Simulation summary

We ran DFT-PBEsol on the (100) surface plane of Sn2Au3Pd4 (space group C2/m, #12) (d_slab = 8.4 Å) and found that its electronic DOS in a window of about ±0.2 eV centered on the Fermi energy is 0.442 states/eV per atom.